Simulation summary

At the HSE06+D3(BJ) level, C18H8N4O2 (C2/m) shows a calculated min. direct gap of 2.816 eV.
At the WC level, CoNi4Cu2 (C2/m) shows a calculated band-gap energy of 0.0 eV.
At the DFT (PBEsol) level, NbAu3 (Pmmn) shows a B0 of 196 GPa.
At the r2SCAN meta-GGA level, PbSnMgTe3 (Imm2) (+3% biaxial strain in (100), no Poisson relaxation) shows a strain-induced change in total energy of 16.10 meV/atom and an average in-plane stress (tensile positive) of 2.514 GPa.
At the r2SCAN meta-GGA level, stannite Cu2ZnGeSe4 (I-42m) (-1% biaxial strain in the (100) plane) shows a strain-induced change in total energy of 1.149 meV/atom and an average in-plane stress (tensile positive) of -0.853 GPa.
At the r2SCAN meta-GGA level, NbWCu2Rh2 (Imm2) shows a V/N of 14 Å³/atom.
At the PBEsol+DMFT level, W4AgRhAl6 (P-3m1) shows a calculated band-gap energy of 0.0 eV.
At the r2SCAN+SOC level, ScAuGa (P-62m) shows a calculated band-gap energy of 0.0 eV.
According to SCC-DFTB+LJ (tight binding), C4H10 (P2_1/c) ((001) in-plane biaxial strain of -3.6%) has an average electron effective mass of 1.13 m₀.
At the HSE06 hybrid DFT level, MgPb4S2Se3 (R3m) shows a calculated min. direct gap of 1.851 eV.
At the DFT (PBEsol) level, Co3Al2 (R-3m) (uniaxial [0001] strain of +1.6%, laterally clamped) shows a density of states within about 0.2 eV of the Fermi energy of 1.113 states/eV per atom, a spin polarisation of the electronic states near the Fermi level of -68.72 %, a largest local spin magnetic moment μ_spin of 0.921 μ_B, a strain-induced change in total energy of 2.614 meV/atom and a σ (uniaxial, tension positive) of 4.375 GPa.
At the r2SCAN meta-GGA level, MoCu2 (I4/mmm) shows a V/N of 13 Å³/atom.
According to PET-OMat-S (machine-learned potential), LaYRu2CSi2 (Cm) (remark: without LO-TO splitting) has an ω_max(Γ) of 826 cm^-1.
At the vdW-DF3-opt1 level, Sc2CI2 (P-3m1) ((0001) in-plane biaxial strain of -1%) shows a strain-induced change in total energy of 2.340 meV/atom and an average in-plane stress (tensile positive) of -1.601 GPa.
At the HSE06 hybrid DFT level, UPd2Al3 (P6/mmm) (remark: not the ground state) shows a calculated band-gap energy of 0.0 eV. In the lab, it shows a band gap of 0 eV (a metal, no gap).
According to DFT (PBEsol), LaAuO3 (Ama2) has a mass per unit volume of 8.611 g cm⁻³, an average nearest-neighbor distance of 2.073 Å, a cell parameter a of 5.670 Å, a unit cell dimension b of 13.05 Å, a c-axis length of 4.003 Å and a ⟨d⟩ from the Au site to its 4 NNs of 1.993 Å.